Relaxed structures from a DFT study of Si on As's site at the Al core of the 90° Shockley partial in AlAs (F-43m)

They can include metastable forms and reference structures, such as a clean host or a free molecule. Learned potentials proposed many of the starting structures, and made any amorphous part.

The defect in the dipole's cell (Al288As287Si, charge +1), relaxed in r2SCAN:
576
Lattice="19.6482 -19.728 0.0167 22.0094 19.728 -0.0284 0 0 16.0645" pbc="T T T"
As 10.992 -10.27 0.018
As 17.976 -10.268 0.008
As 24.899 -10.255 0.005
Al 27.208 -9.457 0.003
Al 20.297 -9.447 0.006
As 20.338 -6.986 0.011
As 27.228 -7.003 0.01
Al 22.656 -6.16 0.008
Al 29.536 -6.214 0.027
Al 8.614 -6.138 0.013
Al 15.703 -6.139 0.006
As 15.852 -3.683 0.019
As 22.791 -3.697 0.007
As 29.603 -3.747 0.021
Al 18.201 -2.876 0.01
Al 25.112 -2.865 -0.002
As 3.397 -0.438 0.004
As 18.549 -0.426 0.032
Al 20.876 0.42 0.002
As 35.476 2.832 0.006
As 21.191 2.871 0.006
As 14.406 3 -0.009
Al 23.522 3.71 0
Al 16.691 3.754 0.007
As 30.653 6.114 0.037
As 16.753 6.196 0.013
As 23.634 6.168 0.003
Al 19.052 6.999 0.005
Al 25.964 6.982 0.005
Al 32.99 6.973 -0.001
As 12.156 9.431 -0.007
As 25.998 9.446 -0.002
As 19.064 9.451 0.009
Al 14.46 10.223 0.032
Al 21.365 10.276 -0.003
Al 28.326 10.269 0.008
As 21.317 12.736 -0.01
As 28.297 12.735 -0.015
Al 16.72 13.483 -0.002
Al 23.623 13.554 -0.019
Al 30.636 3.634 0.098
As 14.429 12.667 0.077
Al 31.92 -3.018 0.232
Al 13.977 0.598 0.275
As 32.477 -0.61 0.743
Al 11.618 0.638 1.317
As 34.779 -0.618 1.746
Si 12.236 -3.527 1.876
As 28.849 -0.474 1.944
Al 24.364 0.426 1.941
As 10.996 2.965 1.886
Al 6.499 3.752 1.925
As 16.98 -16.844 2.007
Al 19.291 -16.012 2.007
As 19.174 -13.557 2.011
As 26.074 -13.535 1.994
Al 14.479 -12.756 2.016
Al 21.482 -12.732 2.008
As 14.474 -10.278 2.012
As 21.451 -10.276 2.011
As 28.34 -10.284 2.008
Al 30.653 -9.52 2.013
Al 9.825 -9.404 2.027
Al 16.808 -9.441 2.017
Al 23.755 -9.447 2.012
As 30.641 -7.088 2.02
As 16.85 -6.974 2.025
As 23.788 -6.992 2.013
As 9.848 -6.924 2.009
Al 19.186 -6.16 2.019
Al 26.096 -6.185 2.012
Al 12.186 -5.977 1.954
As 5.002 -3.703 2.008
As 19.328 -3.697 2.028
As 26.196 -3.723 2.005
Al 35.148 -3.049 2.017
Al 7.342 -2.901 2.021
Al 21.665 -2.864 2.011
Al 28.5 -2.933 2.02
Al 14.62 -2.84 1.998
As 6.916 -0.436 1.974
As 22.013 -0.413 1.998
Al 4.545 0.418 1.98
Al 39.321 0.432 1.962
As 4.236 2.871 1.983
As 17.76 2.872 2.021
As 24.692 2.874 1.997
Al 34.199 3.589 2.017
Al 20.067 3.703 2.018
Al 27.058 3.678 2.004
Al 13.262 3.826 1.965
As 27.139 6.145 2.009
As 34.15 6.083 1.999
As 20.175 6.161 2.015
As 13.302 6.253 2.007
Al 8.723 7.006 1.966
Al 15.615 6.999 2.019
Al 22.485 6.993 2.011
Al 29.484 6.956 2.048
As 15.615 9.439 2.036
As 29.512 9.438 2.017
As 22.516 9.455 2.008
Al 17.912 10.255 2.018
Al 24.834 10.275 2.005
As 17.867 12.708 2.017
As 24.797 12.739 1.994
Al 20.156 13.545 2
Al 27.119 13.559 1.993
As 20.035 16.005 1.983
Al 22.321 16.844 1.974
As 21.994 19.302 1.973
Al 32.932 -6.306 2.126
As 15.209 -0.427 2.119
Al 17.494 0.416 2.071
As 31.766 2.782 2.154
As 32.889 -3.87 2.268
Al 31.078 0.414 2.477
As 11.51 -0.327 3.749
Al 11.163 -2.813 3.913
As 38.116 -0.424 3.911
Al 27.699 0.416 3.9
Al 35.736 0.419 3.882
Al 9.952 3.769 3.92
As 20.451 -16.853 4.012
Al 22.745 -16.017 4.01
As 15.679 -13.566 4.018
As 22.632 -13.566 4.015
Al 18.003 -12.736 4.017
Al 24.925 -12.738 4.009
As 10.993 -10.278 4.028
As 17.979 -10.276 4.018
As 24.887 -10.291 4.016
Al 20.298 -9.453 4.019
Al 27.188 -9.493 4.013
Al 13.317 -9.395 4.014
As 27.185 -7.055 4.02
As 20.341 -6.994 4.02
As 13.332 -6.915 3.983
Al 29.499 -6.338 4.027
Al 22.656 -6.164 4.018
Al 8.677 -6.055 4.009
Al 15.686 -6.117 4.032
As 29.49 -3.92 4.011
As 36.282 -3.773 4.047
As 22.787 -3.705 4.016
As 15.805 -3.65 4.037
As 8.679 -3.54 4.019
Al 3.79 -2.894 4.01
Al 18.177 -2.862 4.035
Al 25.102 -2.88 4.01
As 3.459 -0.431 3.999
As 25.398 -0.424 3.981
Al 1.127 0.422 3.989
Al 13.973 0.426 4.041
Al 20.905 0.418 4.036
Al 7.58 0.631 3.993
As 28.213 2.838 4.034
As 14.303 2.887 3.979
As 21.206 2.871 4.02
As 35.455 2.86 4.004
As 7.631 3.017 3.985
Al 16.622 3.692 4.017
Al 23.535 3.706 4.009
Al 37.797 3.704 3.98
As 9.867 6.208 3.977
As 16.719 6.151 4.028
As 23.646 6.17 4.014
Al 12.165 7.024 4.012
Al 19.027 6.972 4.021
Al 25.975 6.993 4.014
Al 32.991 6.962 4.014
As 19.054 9.429 4.022
As 12.148 9.457 4.023
As 26.017 9.464 4.01
Al 21.356 10.266 4.016
Al 28.348 10.302 4.016
As 21.313 12.727 4.008
As 28.347 12.787 4
Al 16.721 13.498 4.033
Al 23.62 13.55 4
As 23.494 16.012 3.985
Al 18.879 16.85 3.981
As 18.56 -0.414 4.094
Al 30.622 3.628 4.149
As 30.649 6.108 4.08
Al 14.466 10.211 4.051
As 14.446 12.645 4.094
Al 31.699 -3.043 4.271
As 31.185 -0.625 4.804
As 28.873 -0.619 5.781
As 34.804 -0.481 5.921
Al 39.302 0.423 5.926
Al 10.991 0.657 5.862
As 16.964 -16.852 6.016
Al 19.283 -16.022 6.019
As 19.167 -13.565 6.026
As 26.076 -13.525 6.025
Al 14.514 -12.721 6.027
Al 21.477 -12.741 6.025
As 14.492 -10.255 6.016
As 21.444 -10.284 6.028
As 28.342 -10.275 6.022
Al 23.748 -9.458 6.022
Al 9.832 -9.411 6.035
Al 16.824 -9.438 6.026
As 16.868 -6.977 6.021
As 23.773 -7.006 6.028
As 9.841 -6.919 6.027
Al 19.201 -6.162 6.028
Al 26.081 -6.214 6.028
Al 12.195 -6.071 6.009
As 26.156 -3.763 6.026
As 5.005 -3.702 6.019
As 19.344 -3.704 6.028
As 12.236 -3.573 6.025
Al 28.464 -3.039 6.008
Al 7.337 -2.891 5.996
Al 21.678 -2.869 6.027
Al 35.124 -2.944 6.036
As 6.915 -0.421 6.04
As 22.031 -0.42 6.033
Al 4.548 0.426 6.007
Al 24.349 0.438 6.008
As 4.242 2.877 6.002
As 17.737 2.868 6.029
As 24.678 2.885 6.023
As 11.009 3.041 6.003
Al 20.059 3.693 6.021
Al 27.031 3.703 6.02
Al 34.276 3.699 6.047
Al 6.502 3.763 6.037
Al 13.336 3.793 6.014
As 13.303 6.225 6.019
As 20.172 6.156 6.028
As 27.132 6.165 6.029
As 34.198 6.161 6.021
Al 8.725 7.013 5.991
Al 15.615 6.993 6.041
Al 22.486 6.988 6.021
As 22.519 9.451 6.022
As 29.511 9.458 6.032
Al 17.916 10.245 6.031
Al 24.837 10.273 6.018
As 17.878 12.694 6.029
As 24.801 12.739 6.008
Al 20.161 13.554 6.014
Al 27.124 13.559 6.004
As 20.039 16.017 5.992
Al 22.327 16.854 5.991
As 22.01 19.313 5.958
Al 30.65 -9.497 6.05
As 30.64 -7.061 6.057
Al 32.942 -6.297 6.114
Al 14.655 -2.808 6.058
Al 17.346 0.423 6.071
Al 29.475 6.981 6.063
As 15.615 9.434 6.059
As 32.907 -3.858 6.198
As 14.927 -0.34 6.173
As 31.945 2.835 6.172
Al 32.592 0.457 6.487
As 10.221 -0.457 7.852
Al 27.937 0.421 7.918
Al 35.961 0.4 7.88
As 20.448 -16.854 8.023
Al 22.742 -16.02 8.032
As 15.682 -13.558 8.037
As 22.639 -13.562 8.029
Al 18.007 -12.731 8.037
Al 24.924 -12.7 8.027
As 17.979 -10.269 8.037
As 24.9 -10.253 8.029
Al 27.208 -9.452 8.029
Al 13.327 -9.429 8.028
Al 20.3 -9.449 8.037
As 13.365 -6.955 8.006
As 20.341 -6.988 8.041
As 27.228 -7 8.037
Al 22.658 -6.161 8.038
Al 8.619 -6.146 8.041
Al 15.717 -6.149 8.031
As 36.276 -3.795 8.023
As 8.525 -3.68 8.042
As 15.848 -3.688 8.028
As 22.794 -3.698 8.038
Al 3.818 -2.875 8.037
Al 10.874 -2.869 7.964
Al 18.21 -2.872 8.035
Al 25.114 -2.865 8.029
As 3.501 -0.415 8.045
As 18.558 -0.424 8.024
As 25.555 -0.418 7.958
As 38.265 -0.434 7.962
Al 1.135 0.421 8.007
Al 20.885 0.422 8.015
As 35.477 2.833 8.036
As 7.645 2.916 8.019
As 21.194 2.874 8.032
As 28.243 2.859 8.006
As 14.421 3.028 8.045
Al 23.524 3.712 8.029
Al 37.802 3.71 8.01
Al 9.892 3.822 8.036
Al 16.709 3.768 8.048
As 9.862 6.248 8.005
As 23.636 6.171 8.034
Al 12.174 7.009 8.035
Al 19.06 7.007 8.04
Al 25.966 6.986 8.037
Al 32.991 6.972 8.032
As 12.158 9.441 8.032
As 19.071 9.459 8.043
As 26.001 9.451 8.031
Al 21.372 10.285 8.031
Al 28.33 10.273 8.04
As 21.326 12.746 8.023
As 28.301 12.742 8.022
Al 16.722 13.486 8.031
Al 23.635 13.566 8.018
As 23.515 16.029 8.001
Al 18.883 16.83 8.004
As 10.991 -10.268 8.05
Al 29.537 -6.213 8.059
As 29.603 -3.746 8.053
Al 7.954 0.47 8.079
Al 30.635 3.634 8.131
As 30.653 6.115 8.069
As 16.762 6.208 8.05
Al 14.463 10.228 8.069
As 14.43 12.671 8.111
Al 31.919 -3.018 8.264
Al 13.993 0.629 8.306
As 32.475 -0.609 8.775
Al 11.69 0.624 9.493
As 34.778 -0.616 9.776
As 12.274 -3.596 9.916
As 16.985 -16.844 10.034
Al 19.297 -16.013 10.036
As 19.178 -13.557 10.039
As 26.067 -13.513 10.022
Al 14.481 -12.759 10.047
Al 21.486 -12.734 10.039
As 14.477 -10.279 10.043
As 21.453 -10.277 10.041
As 28.336 -10.259 10.038
Al 16.813 -9.446 10.047
Al 23.758 -9.448 10.042
As 23.789 -6.992 10.043
Al 19.193 -6.16 10.049
Al 26.096 -6.183 10.042
Al 12.202 -6.083 9.994
As 26.196 -3.721 10.037
Al 35.148 -3.047 10.048
Al 21.668 -2.862 10.041
Al 14.715 -2.829 10.029
As 28.847 -0.473 9.978
As 22.01 -0.41 10.022
Al 24.363 0.427 9.97
Al 39.332 0.434 9.98
As 4.229 2.871 10.02
As 10.987 2.947 9.996
As 24.693 2.876 10.027
Al 34.2 3.589 10.049
Al 20.079 3.706 10.049
Al 27.06 3.68 10.036
Al 6.48 3.774 10.008
Al 13.256 3.815 10.031
As 27.142 6.149 10.041
As 34.151 6.083 10.031
As 20.183 6.165 10.048
Al 8.71 7.036 10.01
Al 22.492 6.999 10.044
As 22.524 9.462 10.041
Al 24.842 10.287 10.039
As 17.869 12.711 10.049
As 24.812 12.753 10.029
Al 20.159 13.549 10.032
Al 27.134 13.584 10.034
As 20.038 16.009 10.013
Al 22.324 16.849 10.006
As 22.011 19.307 9.978
Al 30.653 -9.512 10.052
Al 9.832 -9.407 10.063
As 30.642 -7.081 10.054
As 16.855 -6.976 10.054
As 9.845 -6.913 10.052
As 5.033 -3.675 10.051
As 19.328 -3.696 10.056
Al 28.5 -2.932 10.052
Al 7.361 -2.809 10.082
As 15.269 -0.425 10.113
Al 4.649 0.428 10.063
Al 17.548 0.409 10.075
As 17.777 2.87 10.053
As 13.305 6.246 10.054
Al 15.617 6.998 10.059
Al 29.487 6.96 10.081
As 15.617 9.439 10.071
As 29.516 9.446 10.05
Al 17.913 10.257 10.052
Al 32.933 -6.303 10.16
As 7.027 -0.349 10.17
As 31.767 2.783 10.186
As 32.889 -3.867 10.301
Al 31.077 0.414 10.511
As 11.82 -0.404 11.757
As 38.12 -0.423 11.93
Al 27.695 0.416 11.933
Al 35.739 0.42 11.909
As 20.442 -16.851 12.044
Al 22.738 -16.018 12.047
As 15.681 -13.566 12.048
As 22.629 -13.565 12.047
Al 18.007 -12.736 12.047
Al 24.922 -12.731 12.046
As 24.884 -10.284 12.05
Al 20.302 -9.453 12.05
Al 27.183 -9.482 12.048
Al 13.321 -9.406 12.048
As 13.341 -6.919 12.035
As 29.49 -3.916 12.044
As 22.786 -3.704 12.048
Al 3.784 -2.881 12.044
Al 25.102 -2.879 12.042
Al 11.208 -2.784 11.976
As 3.435 -0.426 12.009
As 25.392 -0.422 12.015
Al 1.117 0.424 12.005
As 14.337 2.864 12.014
As 35.456 2.86 12.035
As 7.571 3.017 12.021
Al 23.54 3.709 12.041
Al 37.799 3.703 12.009
Al 9.865 3.809 12.007
As 9.86 6.248 12.003
As 23.651 6.173 12.046
Al 25.98 6.998 12.047
Al 32.993 6.96 12.047
As 26.024 9.471 12.043
Al 21.357 10.267 12.048
As 21.314 12.727 12.039
As 28.362 12.802 12.035
Al 23.62 13.552 12.033
As 23.492 16.012 12.015
Al 18.878 16.851 12.011
As 10.994 -10.279 12.064
As 17.981 -10.275 12.051
As 20.342 -6.993 12.053
As 27.183 -7.046 12.053
Al 29.498 -6.334 12.061
Al 22.657 -6.164 12.051
Al 15.699 -6.127 12.064
Al 8.688 -6.02 12.064
As 36.282 -3.771 12.078
As 15.804 -3.657 12.082
As 8.714 -3.498 12.059
Al 18.186 -2.858 12.066
As 18.571 -0.413 12.126
Al 14.111 0.39 12.103
Al 20.913 0.419 12.068
As 28.212 2.838 12.066
As 21.212 2.873 12.053
Al 16.635 3.69 12.052
As 16.728 6.149 12.062
As 30.649 6.108 12.112
Al 12.161 7.028 12.054
Al 19.031 6.973 12.054
As 19.055 9.43 12.054
As 12.151 9.462 12.057
Al 14.467 10.214 12.086
Al 28.356 10.314 12.051
As 14.447 12.648 12.126
Al 16.722 13.5 12.065
Al 30.622 3.628 12.181
Al 31.7 -3.041 12.304
Al 8.057 0.618 12.266
As 31.184 -0.624 12.837
Al 10.365 0.613 13.421
As 28.872 -0.618 13.814
As 16.958 -16.852 14.049
As 4.996 -3.711 14.039
Al 28.463 -3.038 14.041
Al 7.31 -2.828 14.043
As 34.809 -0.48 13.952
Al 4.463 0.417 14.049
Al 24.343 0.438 14.045
Al 39.292 0.422 13.953
As 4.214 2.877 14.041
As 10.989 2.944 13.973
Al 13.278 3.732 14.024
Al 6.479 3.768 14.041
As 13.296 6.183 14.042
Al 8.712 7.025 14.016
Al 24.835 10.27 14.05
As 24.797 12.732 14.039
Al 20.156 13.549 14.044
Al 27.117 13.558 14.036
As 20.031 16.012 14.023
Al 22.318 16.85 14.019
As 21.991 19.31 13.975
Al 19.277 -16.021 14.051
As 19.166 -13.563 14.059
As 26.063 -13.517 14.065
Al 14.516 -12.722 14.058
Al 21.477 -12.74 14.057
As 14.494 -10.256 14.051
As 21.443 -10.283 14.062
As 28.337 -10.264 14.056
Al 23.748 -9.458 14.059
Al 30.648 -9.494 14.081
Al 9.832 -9.407 14.072
Al 16.825 -9.436 14.059
As 30.64 -7.058 14.089
As 16.866 -6.975 14.062
As 23.773 -7.005 14.063
As 9.845 -6.916 14.066
Al 32.942 -6.295 14.146
Al 19.199 -6.159 14.062
Al 26.081 -6.213 14.065
Al 12.197 -6.064 14.068
As 26.155 -3.762 14.06
As 19.342 -3.701 14.062
As 12.24 -3.577 14.06
Al 21.676 -2.867 14.06
Al 35.125 -2.944 14.068
Al 14.656 -2.816 14.117
As 6.728 -0.421 14.058
As 22.022 -0.418 14.075
Al 17.376 0.413 14.126
As 17.749 2.861 14.064
As 24.677 2.885 14.058
Al 20.064 3.692 14.057
Al 27.031 3.703 14.053
Al 34.278 3.698 14.079
As 20.174 6.154 14.06
As 27.133 6.165 14.061
As 34.2 6.16 14.053
Al 15.6 6.976 14.069
Al 22.486 6.986 14.054
Al 29.475 6.981 14.096
As 15.61 9.421 14.089
As 22.517 9.448 14.053
As 29.512 9.459 14.065
Al 17.91 10.237 14.063
As 17.874 12.688 14.061
As 32.908 -3.856 14.23
As 14.993 -0.362 14.246
As 31.946 2.835 14.204
Al 32.595 0.457 14.518
As 10.194 -0.41 15.701
Al 35.962 0.399 15.914
As 8.517 -3.677 16.043
Al 10.864 -2.801 16.028
As 25.553 -0.419 15.991
As 38.267 -0.435 15.998
Al 1.07 0.416 16.047
Al 7.926 0.428 15.981
Al 27.936 0.421 15.95
As 7.635 2.889 16.014
As 28.243 2.859 16.039
Al 37.8 3.711 16.044
Al 9.883 3.796 15.963
As 9.856 6.229 16.016
Al 12.166 6.996 16.044
As 23.497 16.015 16.03
Al 18.881 16.828 16.037
As 20.433 -16.854 16.062
Al 22.728 -16.017 16.058
As 15.681 -13.558 16.071
As 22.633 -13.56 16.067
Al 18.005 -12.729 16.07
Al 24.922 -12.703 16.062
Al 13.326 -9.419 16.062
As 13.36 -6.956 16.056
As 36.275 -3.797 16.056
Al 3.797 -2.889 16.052
